Calculated properties

| Crystal | Case | Functional | Remark | Result |
|---|---|---|---|---|
| β-Si3N4(0001) slab carrying 6.0 OH and 6.0 NH surface groups per nm² | reaction O-H* + Ru(EtCp)2 → O-Ru(EtCp)* + EtCpH (Ru(EtCp)2 = bis(ethylcyclopentadienyl)ruthenium) at a full inhibitor layer of (dimethylamino)trimethylsilane (bound by SiMe3(NMe2) + H* → SiC3H9* + C2H7N; 2.0 per nm²), less one molecule per cell,, cell footprint 1.50 nm², gas pressure set to 10 Pa | transition-state theory on ωB97M-V//r2SCAN+rVV10 | not checked against measurements; the slab has a lower form; with estimated vibrations | Arrhenius-form activation energy for release of the gaseous product from the surface at 250 °C 1.48 eV; decadic logarithm of the rate constant for release of the gaseous product from the surface in s⁻¹ at 250 °C 5.4 |
| a-HfO2 with a surface OH coverage of 6.7 per nm² | reaction O-H* + MoF6 → O-MoF5* + HF (with that O pulled off the surface), cell footprint 1.19 nm², gas pressure set to 10 Pa | transition-state theory on HSE06-D3(BJ)//r2SCAN+rVV10 | not checked against measurements; one patch of a glass that a learned potential made; other bonds change too; with estimated vibrations | Arrhenius-form activation energy for release of the gaseous product from the surface at 250 °C 0.65 eV; decadic logarithm of the rate constant for release of the gaseous product from the surface in s⁻¹ at 250 °C 10.8 |
| a-Al2O3 with a surface OH coverage of 7.2 per nm² | reaction O-H* + SiH3Cl → O-SiH3* + HCl, cell footprint 1.11 nm², gas pressure set to 10 Pa | transition-state theory on r2SCAN+rVV10 | not checked against measurements; one patch of a glass that a learned potential made; other bonds change too; the slab has a lower form | Arrhenius-form activation energy for release of the gaseous product from the surface at 250 °C 0.16 eV; log10 A (s⁻¹) for desorption of the gaseous product at 250 °C 14.1; decadic logarithm of the rate constant for release of the gaseous product from the surface in s⁻¹ at 250 °C 12.5 |
| methylated amorphous SiO2 (a model of SiOCH), with 2.8 Si-CH3 and 1.4 OH per nm² | reaction [C8H18O3P]* + Ru(tmm)(CO)3 → [C8H18O3P]Ru(tmm)(CO)2* + CO (Ru(tmm)(CO)3 = tricarbonyl(trimethylenemethane)ruthenium) at a full inhibitor layer of octylphosphonic acid (bound by OctPO3H2 + OH* → PC8H18O3* + H2O; 0.7 per nm²), 1.45 nm² cell, gas at 10 Pa | transition-state theory on HSE06-D3(BJ)//r2SCAN+rVV10 | not checked against measurements; one patch of a glass that a learned potential made; the separated products may be too high; the slab may have a lower form; with estimated vibrations | Arrhenius-form activation energy for release of the gaseous product from the surface at 250 °C 0.22 eV; decadic logarithm of the rate constant for release of the gaseous product from the surface in s⁻¹ at 250 °C 11.8 |